DFT results

PBEsol + transition-state theory with r2SCAN vibrations predicts that tantalum disilicide (TaSi<sub>2</sub>) in #180 (0.2 atomic percent excess silicon) (remark: the same calculation in r2SCAN missed its lab check on diffusion in compounds; a lower path may exist) has a Arrhenius activation energy at 300 °C of the net-transport (not tracer) diffusivity of Ta (in the basal plane) of 5.02 eV, a log10 of the net-transport (not tracer) diffusivity of Ta in cm²/s at 100 °C (in the basal plane) of -70.2, a log10 of the net-transport (not tracer) diffusivity of Ta in cm²/s at 300 °C (in the basal plane) of -46.8 and a log10 of the net-transport (not tracer) diffusivity of Ta in cm²/s at 400 °C (in the basal plane) of -40.2.

RPBE + transition-state theory with r2SCAN vibrations gives ditantalum silicide (Ta<sub>2</sub>Si) in #140 (0.2 atomic percent excess silicon) (remark: the same calculation in r2SCAN missed its lab check on diffusion in compounds; a lower path may exist) a Arrhenius activation energy at 300 °C of the net-transport (not tracer) diffusivity of Ta (in the basal plane) of 4.51 eV, a log10 of the net-transport (not tracer) diffusivity of Ta in cm²/s at 100 °C (in the basal plane) of -63.4, a log10 of the net-transport (not tracer) diffusivity of Ta in cm²/s at 300 °C (in the basal plane) of -42.1 and a log10 of the net-transport (not tracer) diffusivity of Ta in cm²/s at 400 °C (in the basal plane) of -36.2.

r2SCAN + transition-state theory with r2SCAN vibrations gives tantalum trialuminide (Al<sub>3</sub>Ta) in #139 (TiAl3-type (D0_22), 0.2 at.% Ta-rich) (remark: this method missed its lab check on diffusion in compounds; a lower path may exist) a Arrhenius activation energy at 300 °C of the net-transport (not tracer) diffusivity of Ta (along c) of 2.91 eV, a log10 of the net-transport (not tracer) diffusivity of Ta in cm²/s at 100 °C (along c) of -43.2, a log10 of the net-transport (not tracer) diffusivity of Ta in cm²/s at 300 °C (along c) of -29.4, a log10 of the net-transport (not tracer) diffusivity of Ta in cm²/s at 400 °C (along c) of -25.6, a prefactor of the net-transport (not tracer) diffusivity of Ta (along c) of 0.0002 cm²/s and an activation volume of the net-transport (not tracer) diffusivity of Ta (along c) of 0.82 atomic volumes.